First-principles data

When lanthanum aluminum fluoride (LaAlF6) (space group Fm-3m) is calculated with r2SCAN+D3(BJ), the formation energy per atom is -4.10 eV per atom.
We ran LAK on yttrium ruthenium germanide (YRu2Ge2) (space group I4/mmm) and found that its formation energy per atom is -0.70 eV per atom.
When lanthanum yttrium germanide (La2YGe) (space group P4/mmm) is calculated with HSE, the formation energy per atom is -0.37 eV per atom.
We ran GGA-PBEsol on ordered Hf1.5Ti0.5Ge (space group Fmm2) and found that its formation energy per atom is -0.68 eV per atom.
When yttrium aluminum hafnium nitride (Y3AlHf2N4) (space group Cm) is calculated with PET-OMAD-S (machine-learned potential) (remark: doubtful: it includes the strain energy of another functional's geometry), the formation energy per atom is -1.39 eV per atom.
When Ag3SbS2TeSe (space group P1) is calculated with GGA-PBEsol, the formation energy per atom is -0.05 eV per atom.
When V3P (space group Pm-3n) is calculated with MS1, the formation energy per atom is -0.64 eV per atom.
We ran r²SCAN on NaTlTeSe4 (space group Cm) and found that its formation energy per atom is -0.40 eV per atom.
When LaZnPO (space group R-3m) is calculated with GGA-PBEsol, the formation energy per atom is -1.92 eV per atom.
When cadmium zinc mercury selenide (Cd4ZnHgSe6) (space group P1) is calculated with r²SCAN, the formation energy per atom is -0.68 eV per atom.
We ran GGA-PBEsol on ordered Hg0.75Zn0.25Se0.75Te0.25 (space group Pm) and found that its formation energy per atom is -0.27 eV per atom.
We ran LDA on TaMoS2Se2 (space group P-6m2) (remark: doubtful: it includes the strain energy of another functional's geometry) and found that its formation energy per atom is -0.94 eV per atom.
We ran GGA-PBEsol on La2AgGa3 (space group Cm) and found that its formation energy per atom is -0.61 eV per atom.
We ran r²SCAN on intermetallic MnReAl10 (space group Imm2) and found that its formation energy per atom is -0.16 eV per atom.
When intermetallic HfTiCu (space group I4mm) is calculated with TM (remark: doubtful: it includes the strain energy of another functional's geometry), the formation energy per atom is -0.10 eV per atom.
When MgCu2SiSeTe3 (space group Cm) is calculated with HSE, the formation energy per atom is -0.47 eV per atom.
When gold gallium boride (Au3Ga2B) (space group Pmm2) is calculated with r²SCAN, the formation energy per atom is 0.24 eV per atom.
When V3Ge2Sn (space group P3m1) is calculated with optB88-vdW (remark: doubtful: it includes the strain energy of another functional's geometry), the formation energy per atom is 0.39 eV per atom.
When cobalt gallium germanide (Co3Ga2Ge2) (space group Immm) is calculated with LDA (remark: doubtful: it includes the strain energy of another functional's geometry), the formation energy per atom is -0.31 eV per atom.
We ran MS2 on TiZnGa (space group P-6m2) and found that its formation energy per atom is -0.39 eV per atom.
When Cs3ClI2 (space group P-3m1) is calculated with r²SCAN, the formation energy per atom is -2.00 eV per atom.
When SnCaN2O8 (space group C2/m) is calculated with PBEsol+D3(BJ) (remark: doubtful: it includes the strain energy of another functional's geometry), the formation energy per atom is -0.98 eV per atom.
When intermetallic TiCuAl2 (space group P4/mmm) is calculated with LDA, the formation energy per atom is -0.42 eV per atom.
We ran LAK on KLiSeO4 (space group F-43m) and found that its formation energy per atom is -1.55 eV per atom.